Calculated properties

half-Heusler TiCoSb by r²SCANh -> spin moment of Ti 0.00 μB, spin moment of Co 0.00 μB
spinel LiTi2O4 by B3LYP -> spin moment of Ti 0.59 μB
B2 TiCo (No. 221) by revPBE -> spin moment of Ti 0.07 μB, spin moment of Co 1.04 μB
beta-Ti3Au by HSEsol -> spin moment of Ti 0.46 μB
half-Heusler TiCoSn by rev-vdW-DF2 -> spin moment of Ti 0.00 μB, spin moment of Co 0.00 μB
Ti5Si3 (No. 193) by r²SCAN+D3 -> spin moment of Ti 0.00 μB
B19 TiPd (No. 51) by HSEsol -> spin moment of Ti 0.86 μB
Ti4O7 (No. 2) by vdW-DF3-opt2 -> spin moment of Ti 0.23 μB
Na2Ti2As2O (I4/mmm) by optB88-vdW -> spin moment of Ti 0.00 μB
Ti4Ni2O (No. 227) by r²SCAN+D3 -> spin moment of Ti 0.39 μB, spin moment of Ni 0.35 μB
TiRh (No. 123) by PBE -> spin moment of Ti 0.00 μB
GdFeO3-type YTiO3 by r²SCAN+D3 -> spin moment of Ti 0.65 μB [lab value: ordered moment = 0.77 μB (powder, for Ti, low temperature, neutron diffraction)]